With DFT-PBEsol, we obtain for rhombohedral Mg2HgZn2Se5 in R3m (+3% [11-20] uniaxial strain) a strain-induced change in total energy of 3.477 meV atom⁻¹ and a uniaxial tensile stress (negative in compression) of 1.461 GPa. With DFT-PBEsol, we obtain for triclinic Li2CaMgBr4Cl2 in P1 (-2% [010] uniaxial strain) a strain-induced change in total energy of 1.028 meV atom⁻¹ and a uniaxial tensile stress (negative in compression) of -0.684 GPa.